DFT results

At the r²SCAN level, NbKTeO6 in P41 shows a V/N of 15.2 Å³/atom. According to HSE06, perovskite-type TaRbO3 has a theoretical band gap of 3.47 eV. At the r²SCANh level, In14PdGe6S28 in P1 shows a density of 4.42 g/cm³ and an energy relative to competing phases of 99 meV/atom. According to r²SCAN+rVV10, GaIn4Mg10Na5Te20 in I-4 has a formation energy per atom of -0.85 eV/atom. According to r²SCAN, a (112)-oriented surface of ZnRh2CaP in P4/nmm has a surface energy of 1.09 J/m2. According to r²SCAN, Ti2Rb2O5 in C2/m has an energy gain on self-trapping of an excess electron of 0.47 eV, a depth of the electron polaron state below the conduction band minimum of 1.53 eV and a Ti-centered electron polaron level depth of 1.53 eV. At the r²SCAN+U level, TiHfMg2O6 in R-3 shows a formation energy per atom of -3.36 eV/atom. According to r²SCAN, neutral v_Zn in Zn6Ba5Tl2Li5K5GeF36 in Cm has a change in net magnetic moment per vacancy of 0.00 μ_B.